[HSE06-D3(BJ)//r2SCAN+rVV10] m-HfO2(-111) with surface hydroxyls present as bridging OH (2.3 nm⁻²) and terminal OH (2.3 nm⁻²), reaction Hf(NMe2)4 → Hf(NMe2)3* + NMe2* (with further changes of bonds; Hf(NMe2)4 = tetrakis(dimethylamido)hafnium), 1.31 nm² cell (remark: not checked against measurements; other bonds change too): reaction energy before product desorption, relative to the separated reactants, with the surface annealed = -4.58 eV
[optB88-vdW//rev-vdW-DF2] conversion of Ta(CH3)2* + H* to Ta(CH3)* + CH4* on the N termination of ε-TaN(10-11) (remark: this method puts whole depositions too far uphill): ΔE of reaction with adsorbates at infinite separation = 0.94 eV
[rev-vdW-DF2] reaction ScCl* → Sc* + Cl* on Sc/Si-terminated ScSi(010) (axes c < a < b) (remark: this method puts whole depositions too far uphill; the program warned about an electronic state): ΔE of reaction with adsorbates at infinite separation = 0.58 eV
[r2SCAN+rVV10//rev-vdW-DF2] CH3NCO(ads) → CH3N(ads) + CO(ads) on Ru(10-11) (remark: not checked against measurements): ΔE of reaction with adsorbates at infinite separation = -1.32 eV
[rev-vdW-DF2] CH2C(ads) → CHC(ads) + H(ads) on Si-terminated TaSi2(10-12) (remark: not checked against measurements): ΔE of reaction with adsorbates at infinite separation = -0.01 eV
[r2SCAN+rVV10//rev-vdW-DF2] H loss from cyclo[C(CHCH3)CHCHCHCH]* to the surface, giving cyclo[C(CHCH2)CHCHCHCH]* + H*, on Al/Ir-terminated IrAl(110) (remark: not checked against measurements): ΔE of reaction with adsorbates at infinite separation = -0.53 eV
[optB88-vdW//r2SCAN+rVV10] amorphous SiO2 with 4.1×10¹⁴ OH/cm², reaction O-[C3H9Si]* + Hf(NEtMe)4 → O-Hf(NEtMe)3* + [C3H9Si]NEtMe (Hf(NEtMe)4 = tetrakis(ethylmethylamido)hafnium) at a full inhibitor layer of (dimethylamino)trimethylsilane (bound by SiMe3(NMe2) + H* → SiC3H9* + C2H7N; 2.8 per nm²), less one molecule per cell,, 1.45 nm² cell (remark: not checked against measurements; one patch of a glass that a learned potential made; other bonds change too; the slab has a lower form): reaction energy from the separated reactants to the separated products = -2.09 eV
[optB88-vdW//rev-vdW-DF2] *SiBr2CH3 → *CH3 + *SiBr2 on the Si-terminated (111) facet of C54-TiSi2 (remark: not checked against measurements): ΔE of reaction with adsorbates at infinite separation = 0.39 eV
[rev-vdW-DF2] surface reaction CoCl2(ads) + SiI3(ads) → CoCl(ads) + SiClI3(ads) on Si-terminated CoSi2(111) (remark: this method puts whole depositions too far uphill): ΔE of reaction with adsorbates at infinite separation = 0.96 eV
[HSE06-D3(BJ)//r2SCAN+rVV10] Si0.5Ge0.5(100)-(2×1):Cl (1 Cl per dimer atom), reaction PCl3 → PCl2* + Cl* (opening one of the surface's Si-Ge bonds), 1.22 nm² cell (remark: not checked against measurements; one random arrangement of the alloy): reaction energy to the adsorbed products, relative to the separated reactants = 0.63 eV
[rev-vdW-DF2] the reaction MoH2* → MoH* + H* on Mo/N-terminated β-Mo2N(001) (remark: this method puts whole depositions too far uphill): ΔE of reaction with adsorbates at infinite separation = 0.48 eV
[rev-vdW-DF2] the reaction AlH2(acac)* → AlH2* + acac* on Mo(110), acac: acetylacetonate (remark: this method puts whole depositions too far uphill): ΔE of reaction with adsorbates at infinite separation = 0.16 eV
[r2SCAN on r2SCAN+rVV10 geometries] amorphous SiOCN network in which 11% of the atoms are hydrogen (simulation cell Si40O40N18C10H14), reaction Si-N + H2 → Si-H + H-N of one molecule with one Si-N bond, at one 1.73 Å bond picked as typical, with the attacked Si bonded to 2 O, 1 N and 1 C, and the leaving N to 3 Si at angles of 116° and 118° to the bond (remark: the same calculation in r2SCAN+rVV10 missed its lab check on reaction energies; the glass is a bond-switching model; the attacked bond doesn't fully break): ΔrE relative to the infinitely separated molecule and glass, negative if exoergic = 1.83 eV
[r2SCAN+rVV10] amorphous InGaZnO4 network, reaction Zn-O + H2O → Zn-OH + H-O of one molecule with one Zn-O bond, at one 1.98 Å bond picked as typical, with the attacked Zn bonded to 4 O, and the leaving O to 3 Zn and 1 In at angles of 86°, 109° and 114° to the bond (remark: this method missed its lab check on reaction energies; a learned potential made the glass; other bonds change too; the search is unsure in glasses with a metal; the molecule falls apart with no barrier; includes a lasting rearrangement of the glass): ΔrE relative to the infinitely separated molecule and glass, negative if exoergic = 0.69 eV
[r2SCAN+rVV10//rev-vdW-DF2] surface reaction Al(C2H5)(CH3)_ads → Al(CH3)_ads + C2H5_ads on Al3Ta(110), Al termination (remark: this method puts whole depositions too far uphill): ΔE of reaction with adsorbates at infinite separation = 0.30 eV
[r2SCAN on r2SCAN+rVV10 geometries] amorphous hydrogenated silicon nitride (SiN:H) with 20 atomic percent hydrogen (simulation cell Si44N62H26), reaction Si-H + CH3OH → Si-OCH3 + H2 of one molecule with one Si-H bond, at one 1.47 Å bond picked for a low transition state, with the attacked Si bonded to 1 H and 3 N, and the leaving H to 1 Si (remark: the same calculation in r2SCAN+rVV10 missed its lab check on reaction energies; the glass is a bond-switching model): overall reaction energy from the separated molecule and glass to the reacted glass and gaseous by-product (negative if exothermic) = -0.65 eV